Meep, on r²SCAN with the gap of HSE06 run on TlGa4Al3I16 [P1], gap: HSE06, wavelength: 190, period: 100, width: 30, height: 150 finished: polarization extinction ratio (PER) of the wire grid at 190 nm = 34.6 dB, wire-grid transmittance T at λ = 190 nm = 28 %